Calculated properties

Mo(110) with half a monolayer of O adsorbed at three-fold hollows in a (2×1) pattern, surface Mo atom (bonded to O and 10 Mo, and to N of the adsorbate; 0.9 Å below the adsorbate-free surface's top heavy atom) beside the adsorbed product of the step SiH3(NiPr2) → SiH3* + NiPr2*, surface coverage 0.89 nm⁻² by r²SCAN+rVV10 (remark: the product may have lower forms) -> Mo–O bond length 2.06 Å, minimum Mo–Mo bond length 2.54 Å, Mo-Mo bond length (max) 3.30 Å, surface–adsorbate Mo–N bond length 2.21 Å